Formula & Symmetry & Functional & Remark & Result \\
\hline
In2Al4P5Sb & P3m1 & PBEsol & doubtful: the gap is so narrow that the bands may be inverted & m$_h$* (harmonic average over directions) 0.270 m₀ \\
ScRbTe$_2$ & P$\bar{3}$m1 & PBEsol & - & θ$_D$^el 203.0 K \\